compound, case, method, remark, thermochemical threshold energy at 0 K [eV]
electron-induced dipolar dissociation of gaseous BCl(NH₂) into BCl⁺ and NH₂⁻, -, B2GP-PLYP-D3(BJ)//ωB97X-D3(BJ), not checked against measurements, 13.23
electron-induced dipolar dissociation of gaseous SnF₂(NH₂)₂ into F⁻ and SnF(NH₂)₂⁺, -, B2GP-PLYP-D3(BJ)//ωB97X-D3(BJ), not checked against measurements, 9.05
the gas-phase ion-pair formation e⁻ + GeFBr3 → GeBr3⁺ + F⁻ + e⁻, -, B2GP-PLYP-D3(BJ)//ωB97X-D3(BJ), not checked against measurements, 9.63
gas-phase dissociative ionization e⁻ + ZnCl2(SMe2) → ZnCl(SMe2)⁺ + Cl + 2 e⁻, -, B2GP-PLYP-D3(BJ)//ωB97X-D3(BJ), not checked against measurements, 10.48
electron-induced dipolar dissociation of gaseous CF₃CN into CF₃⁺ and CN⁻, parent molecule: trifluoroacetonitrile, CCSD(T)//ωB97X-D3(BJ), not checked against measurements, 9.99
the gas-phase dissociative electron attachment e⁻ + SnCl4(thf) → SnCl3(thf) + Cl⁻, thf: tetrahydrofuran, B2GP-PLYP-D3(BJ)//ωB97X-D3(BJ), not checked against measurements, -0.12
gas-phase dissociative electron attachment e⁻ + Si(allyl)(OMe)3 → Si(allyl)(OMe)2 + OCH3⁻, -, ωB97M-V//ωB97X-D3(BJ), not checked against measurements, 3.56
gas-phase ion-pair formation e⁻ + AlCl(OiPr) → AlCl⁻ + OiPr⁺ (rearranged) + e⁻, -, r2SCAN-D4//ωB97X-D3(BJ), not checked against measurements, 8.37
the gas-phase dissociative ionization e⁻ + PdH2 → PdH + H⁺ + 2 e⁻, -, ωB97M-V//ωB97X-D3(BJ), "not checked against measurements; a species has a lower, rearranged form", 14.53
the gas-phase dissociative ionization e⁻ + TeOCl2 → TeOCl⁺ + Cl + 2 e⁻, -, ωB97M-V//ωB97X-D3(BJ), not checked against measurements, 11.80
gas-phase dissociative ionization e⁻ + HfCpH2 → HfH2 + Cp⁺ + 2 e⁻, -, B2GP-PLYP-D3(BJ)//ωB97X-D3(BJ), not checked against measurements, 13.16
the gas-phase dissociative electron attachment e⁻ + C4F10 → n-C3F7⁻ + CF3, parent molecule: decafluorobutane, ωB97M-V//ωB97X-D3(BJ), not checked against measurements, 1.89